According to PW91, orthorhombic PbAlZn3Pt3 (#38) (remark: doubtful: it includes the strain energy of another functional's geometry) has a formation energy per atom of -0.32 eV atom⁻¹.
At the r²SCAN level, rhombohedral SnZn2GeO6 (#146) (under biaxial strain of +0.75% in the (0001) plane) shows an effective mass of electrons of 0.23 m0.
At the GGA-PBE level, tetragonal SnZrO4 (#115) shows a lowest Γ-point phonon frequency excluding acoustic modes (imaginary reported as negative) of 45.66 cm^-1.
At the GGA-PBEsol level, Nb2WCrN4 (Amm2) (-1% biaxial strain in the (001) plane) shows a lattice constant a of 2.841 Å, a unit cell dimension b of 5.537 Å, a cell parameter along the c axis of 9.945 Å, a crystallographic density Dx of 10.14 g/cm³, an average nearest-neighbor distance of 2.135 Å and a shortest N nearest-neighbour distance of 2.121 Å.